Calculated properties

Crystal & Symmetry & Functional & Result \\
\hline
Rb2TeS2 & Cmc21 & LDA & hole mass (harmonic mean over directions) 0.506 m_e \\
RuLaSr & No. 63 & r2SCAN & density of states within about 0.2 eV of the Fermi level 1.254 states/eV per atom \\